compound; space group; functional; cell volume per atom [Å³/atom]
Cu7Pd6; I4/mmm, No. 139; r²SCAN; 13.1
MgGa7Rh8F48; R-3; r²SCAN0; 11.6